{"formula": "HfTiSi4", "sg": "F222", "case": "(110) surface, 4.2 Å film", "xc": "DFT-PBEsol", "workfunction [eV]": 3.7}
{"formula": "(110) K2BrI surface", "sg": "P4/mmm", "case": "14.8 Å film", "xc": "DFT-PBE", "average nearest-neighbor distance [Å]": 3.509, "distance between the top and bottom atomic planes of the slab [Å]": 12.48, "closest atom–atom distance [Å]": 3.375}
{"formula": "Al12MoWTi2", "sg": "I4/mmm", "case": "Va(Al) (q = 0) defect (next to 8 Al and 4 Ti), 32-atom cell, from the pure elements", "xc": "DFT-PBE", "remark": "doubtful: it includes the strain energy of another functional's geometry", "defect formation enthalpy ΔHf [eV]": 1.8}
{"formula": "GeC", "sg": "Cm", "case": "In substituting for Ge (site 5 of 5), 1 in 15", "xc": "AM05", "remark": "doubtful: it includes the strain energy of another functional's geometry", "ΔE_sub [eV]": 2.3}
{"formula": "(11-20) Al3CuIr surface", "sg": "P3m1", "case": "6.3 Å film", "xc": "DFT-PBE", "average nearest-neighbor distance [Å]": 2.489, "distance between the top and bottom atomic planes of the slab [Å]": 4.301, "closest atom–atom distance [Å]": 2.425}
{"formula": "(010) PtCoSi2 surface", "sg": "Pmc21", "case": "11.8 Å film", "xc": "DFT-r2SCAN", "workfunction [eV]": 4.7}
{"formula": "GeSiN2O", "sg": "P21", "xc": "SevenNet-0 (machine-learned potential)", "atomic volume [Å^3/atom]": 13}
{"formula": "(10-10) NiAs-type CuSn surface", "sg": "P63/mmc", "case": "7.1 Å film", "xc": "PBE+D3(BJ)", "E_surf [J/m^2]": 1.2}
{"formula": "KI (potassium iodide)", "sg": "Fm-3m", "case": "Pb(K) defect, 1 in 16", "xc": "DFT-r2SCAN", "length of lattice vector a [Å]": 7.093, "average bond length at the dopant site (6 nearest neighbors) [Å]": 3.545, "ΔV/V (per-atom volumes) [%]": -0.096}
{"formula": "Ge2Si3", "sg": "Imm2", "case": "Va(Si) (q = 0) defect (site 1 of 6), 30-atom cell, Ge-rich", "xc": "r2SCAN+rVV10", "defect formation enthalpy ΔHf [eV]": 3.9}
{"formula": "Mg3TeO6 (magnesium orthotellurate)", "sg": "R-3", "xc": "HSE06@PBE", "calculated widest DOS gap near the Fermi level EF [eV]": 4.879, "calculated gap between the highest occupied and lowest unoccupied levels [eV]": 4.879}
{"formula": "La (lanthanum)", "case": "(10-10) film, about 10 Å thick, with Y for the outermost La", "xc": "DFT-PBE", "workfunction [eV]": 3.3}